DFT results

diamond cubic Si (space group Fd-3m), C on Si's site next to interstitial Ni, charge 0, atom: C with 4 Si at 2.00 to 2.02 Å, part of the defect by r2SCAN ΔSCF (remark: such values missed their lab check; one k-point can split like atoms by about 0.3 eV) -> C 1s XPS chemical shift vs. C on the Si site (q = 0) -0.14 eV, initial-state component of the C 1s XPS chemical shift, referenced to carbon substituting for silicon in the 0 charge state -0.14 eV, final-state component of the C 1s CLS (vs. C_Si with q = 0) 0.00 eV
bare Mo(110), C atom (bonded to 2 H, C and Si) of intact adsorbed Si(nPr)Cl3, coverage 0.89 per nm² by r2SCAN ΔSCF on r2SCAN+rVV10 geometries (remark: not checked against measurements; at best metastable, as a reacted form is lower) -> core-level C 1s binding-energy shift (relative to C bonded to 2 H, C and Si in gaseous Si(nPr)Cl3, after adding the adsorbate-free surface's work function) -1.11 eV, initial-state part of the C 1s shift (relative to C bonded to 2 H, C and Si in gaseous Si(nPr)Cl3, after adding the adsorbate-free surface's work function) 1.02 eV, final-state (screening) part of the C 1s shift (relative to C bonded to 2 H, C and Si in gaseous Si(nPr)Cl3, after adding the adsorbate-free surface's work function) -2.13 eV
bare Ir(111), C atom (bonded to 3 H and C; C-C 1.53 Å) of intact adsorbed Ru(EtCp)2, coverage 0.98 per nm² by PBEsol ΔSCF on r2SCAN+rVV10 geometries (remark: not checked against measurements; partly dissociated, with a bond stretched by over 18%; at best metastable, as a reacted form is lower; the hole is probably overscreened in this small cell; a charge-transfer final state, so the main line may lie higher) -> core-level C 1s binding-energy shift (relative to C bonded to 3 H and C in gaseous Ru(EtCp)2, after adding the adsorbate-free surface's work function) 1.03 eV
TiN(100) (clean surface), C atom (bonded to H, 2 C and Zr; one of 5 alike) of intact adsorbed ZrCp(NMe2)3, coverage 0.86 per nm² by PBEsol ΔSCF on r2SCAN+rVV10 geometries (remark: not checked against measurements; the hole is probably overscreened in this small cell; a charge-transfer final state, so the main line may lie higher) -> core-level C 1s binding-energy shift (relative to C bonded to H, 2 C and Zr in gaseous ZrCp(NMe2)3, after adding the adsorbate-free surface's work function) -1.60 eV
a-Si3N4 with 4.3 NH2/nm² and 4.3 NH/nm², C atom (bonded to 2 H, C and Al; one of 3 alike) of intact adsorbed AlEt3, coverage 0.86 per nm² by HSE06 ΔSCF on r2SCAN+rVV10 geometries (remark: not checked against measurements; one small patch, and a learned potential made the glass; the surface is metastable, as it has a lower form) -> C 1s core-level shift vs. C bonded to 2 H, C and Al in gas-phase Al(C2H5)3 -2.49 eV
AlN(10-10) (clean surface), C atom (bonded to H and 2 C; C-C 1.38 to 1.39 Å; one of 2 alike) of intact adsorbed pyridine, coverage 1.08 per nm² by PBEsol ΔSCF on r2SCAN+rVV10 geometries (remark: not checked against measurements; less sure, as electrons probably drifted into a level that the hole pulls down) -> core-level C 1s binding-energy shift (relative to C bonded to H and 2 C in gaseous pyridine, 1.39 and 1.39 Å from its heavy neighbours) 0.12 eV
a-InGaZnO4 functionalized with OH at 6.9 groups/nm², C atom (bonded to H, 2 C and Mg; C-C 1.39 to 1.47 Å, C-Mg 2.56 Å) of intact adsorbed MgCp2, coverage 0.86 per nm² by PBEsol ΔSCF on r2SCAN+rVV10 geometries (remark: not checked against measurements; one small patch, and a learned potential made the glass; the surface is metastable, as it has a lower form; partly dissociated, with a bond stretched by over 18%; a bond of the surface opens) -> carbon 1s core-electron binding energy shift (ΔCEBE) relative to the C site bonded to H, 2 C and Mg in a free magnesocene molecule -1.28 eV
0.25 ML O(hcp)/Ru(0001)-(2×2), C atom (in CH3; bonded to 3 H, and to Ru of the surface; one of 2 alike) of reacted InMe3 (split into CH3In (on Ru) and 2 × CH3 (on Ru)), coverage 0.99 per nm² by PBEsol ΔSCF on r2SCAN+rVV10 geometries (remark: not checked against measurements; other products may be lower) -> EB(C 1s) + Φ(adsorbate-free surface) − EB(C 1s, C bonded to 3 H and In in gas-phase InMe3) -1.47 eV
pristine monoclinic HfO2(-111), C atom (bonded to 2 H, C and Al; C-C 1.54 Å, C-Al 2.00 Å) of intact adsorbed AlEt3, coverage 0.76 per nm² by HSE06 ΔSCF on r2SCAN+rVV10 geometries (remark: not checked against measurements) -> C 1s core-level shift vs. C bonded to 2 H, C and Al in gas-phase Al(C2H5)3 -0.77 eV
α-germanium, C at an interstitial site, at the measured lattice, charge 0, atom: C with 3 Ge at 1.85 to 1.92 Å, part of the defect by HSE06 ΔSCF on r2SCAN geometries (remark: such values missed their lab check; the ground state's spin is unsure; one k-point can split like atoms by about 0.3 eV) -> C 1s XPS chemical shift vs. C on the Ge site (q = 0) -2.21 eV
α-cristobalite SiO2(101) slab with single (Q3) silanols at a coverage of 4.9 nm⁻², C atom (in C9H16HfN2; bonded to H, 2 C and Hf; one of 5 alike) of the adsorbed product of the step O-Hf(C5H5)(NMe2)2* + H → O-Hf(C5H5)(NMe2)(NMeCH2)* + H2 (earlier: HfCp(NMe2)3 binds at O-H and loses NMe2 as HNMe2), coverage 0.61 per nm² by HSE06 ΔSCF on r2SCAN+rVV10 geometries (remark: not checked against measurements; the product may have lower forms) -> C 1s ΔBE relative to C bound to H, 2 C and Hf in gaseous CpHf[N(CH3)2]3 0.28 eV
bare Rh(111) surface, C atom (bonded to 2 H and 2 C; one of 2 alike) of intact adsorbed Ru(EtCp)2, coverage 1.01 per nm² by PBEsol ΔSCF on r2SCAN+rVV10 geometries (remark: not checked against measurements; partly dissociated, with a bond stretched by over 18%) -> core-level C 1s binding-energy shift (relative to C bonded to 2 H and 2 C in gaseous Ru(EtCp)2, after adding the adsorbate-free surface's work function) -0.28 eV
hydroxylated cubic bixbyite In2O3(111) (3.4 bridging OH/nm²), C atom (in C9H24HfN3; bonded to 2 H, N and C; one of 3 alike) of the adsorbed product of the step O-H* + Hf(NEtMe)4 → O-Hf(NEtMe)3* + HNEtMe, coverage 0.56 per nm² by HSE06 ΔSCF on r2SCAN+rVV10 geometries (remark: not checked against measurements; the product may have lower forms) -> C 1s core-level shift with respect to C bound to 2 H, N and C in gaseous TEMAH -1.49 eV
NiAl(110) (clean surface), C atom (bonded to 3 H and Al; one of 2 alike) of intact adsorbed AlMe2(OiPr), coverage 1.08 per nm² by RPBE ΔSCF on r2SCAN+rVV10 geometries (remark: not checked against measurements) -> ΔBE (C 1s, adsorbate-free surface WF added) vs. C bonded to 3 H and Al in the gas-phase DMAI monomer, AlMe2(OiPr) -2.02 eV
bare cubic TaN(100), distorted, C atom (in C3H5O2; bonded to 2 O and C) of reacted EtCOOH (split into C3H5O2 (on Ta) and H (on Ta)), coverage 0.65 per nm² by PBEsol ΔSCF on r2SCAN+rVV10 geometries (remark: not checked against measurements; the thin slab distorts; the surface is metastable, as it has a lower form; the slab is probably too thin, so it may be 0.4 eV off; other products may be lower) -> C 1s core-level shift vs. C bonded to 2 O and C in gaseous propanoic acid (adsorbate-free surface work function added) -3.84 eV
bare Cu(111), C atom (bonded to 3 F and C) of intact adsorbed CF3COOH, coverage 1.14 per nm² by PBEsol ΔSCF on r2SCAN+rVV10 geometries (remark: not checked against measurements; a charge-transfer final state, so the main line may lie higher) -> vacuum-referenced C 1s binding-energy shift (work function of the adsorbate-free surface added) vs. gas-phase CF3COOH (C bonded to 3 F and C) -1.86 eV